Computed values

ordered Ta1.25Nb0.75N3 (space group Pm) by r2SCAN+SOC (remark: doubtful: it includes the strain energy of another functional's geometry) → formation energy -1.20 eV per atom
HfTi4N4 (space group I4/m), (001) surface, 6.3 Å film by SevenNet-0 (machine-learned potential) → γ_surf 1.47 J m⁻²
Ti2WSi2 (space group P4/mbm) by HSE06 hybrid DFT → cell volume per atom 14.5 Å3/atom
ordered Mg0.5Cd0.5Te (space group P1), substitutional gallium on the cadmium site (site 1 of 2), 1 in every 8 substituted by r2SCAN+D3(BJ) (remark: doubtful: it includes the strain energy of another functional's geometry) → substitution energy E_sub 1.29 eV
Ti2Co3Si(10-10) slab (space group P6_3/mmc), film thickness 4.1 Å by HSE06 hybrid DFT → work function Φ 4.09 eV
BaVAs2O8 (space group C2/m), (100) surface, 8.2 Å film by DFT (PBEsol) → electron affinity 6.20 eV
Y8Ge3TeSe4 (space group R-3m), I substituting for Se (site 1 of 2), 1 in 8 by r2SCAN+SOC (remark: doubtful: it includes the strain energy of another functional's geometry) → substitution energy E_sub 2.85 eV
TiNiAs (space group Pnma), (001) surface, 10.6 Å film by DFT (PBEsol) → work function Φ 3.92 eV
Pd2NiAu3Sn6 (space group C2/m), (110) surface, 12.1 Å film by r2SCAN meta-GGA → work function Φ 4.45 eV
Ti8Si (space group I4/mmm), (100) surface, 8.6 Å film by N12 (remark: doubtful: it includes the strain energy of another functional's geometry) → γ_surf 2.23 J m⁻²
KNi2Sb2P2 (space group Immm) by MACE-MPA-0 (machine-learned potential) → bulk modulus K 44 GPa
Ga6NP2As3 (space group C2), neutral arsenic interstitial, supercell size: 36 atoms by Hartree-Fock → max. atomic spin moment ms 0.187 μ_B
Al2Si2O7 (space group P2_1/c), neutral oxygen monovacancy (site 3 of 4), 44-atom cell, μi = μi(pure element) by r2SCAN meta-GGA → energy of formation 5.61 eV
Hf3Ta2NbC6 (space group P-1), substitutional boron on the carbon site (next to 3 Hf, 2 Nb and 1 Ta), 1 in every 12 substituted by r2SCAN meta-GGA → mean density of states in a window of roughly ±0.4 eV centred on EF 0.256 states/eV per atom
Mo4InGeC2 (space group P-6m2), (11-20) surface, 7.8 Å film by DFT-LDA → calculated energy gap 0.00 eV
Pb5SnS5Se (space group Pm), neutral sulfur monovacancy (site 3 of 5), supercell size: 24 atoms by r2SCAN+rVV10 → calculated largest Eg near the Fermi energy 0.276 eV, calculated gap between the highest occupied and lowest unoccupied levels 0.055 eV
langasite-type Ba3Ga3Si2NbO14 by DFT (PBEsol) → calculated largest Eg near the Fermi energy 3.558 eV, calculated gap between the highest occupied and lowest unoccupied levels 3.558 eV
Co5Ge3(10-11) slab (space group P6_3/mcm), film thickness 3.7 Å by HSE06 hybrid DFT → net spin moment 1.11 μ_B/atom
Ba2MgO3 (space group C2/c), substitutional arsenic on the oxygen site (site 1 of 4), 1 in every 12 substituted by DFT-LDA (remark: doubtful: it includes the strain energy of another functional's geometry) → substitution energy E_sub 6.75 eV
V2CdBr6 (space group C2/m) by DFT-LDA → max. atomic spin moment ms 2.783 μ_B
Mn2Cr3FeO8 (space group R-3m), neutral Cr vacancy, 28-atom cell by r2SCAN meta-GGA → total magnetic moment per cell 2.002 μ_B, max. atomic spin moment ms 4.083 μ_B
Ti2AlN (space group P6_3/mmc), substitutional lead on the titanium site, 6.25% Pb doping by TASK → mean density of states in a window of roughly ±0.4 eV centred on EF 0.394 states/eV per atom
zinc-blende aluminum arsenide, substitutional iron on the aluminum site, 1 in every 27 substituted by DD-RSH-CAM → total magnetic moment per cell 5 μ_B, max. atomic spin moment ms 4.063 μ_B
Na5InO4(100) slab (space group Pmmn), film thickness 11.0 Å by DFT (PBEsol) → electron affinity 2.54 eV